Within HSE06+D3(BJ), CdI2-type SiS₂ (P3̄m1) is found to have a computed widest gap near the Fermi level of 2.227 eV and a computed gap between filled and empty levels of 2.227 eV.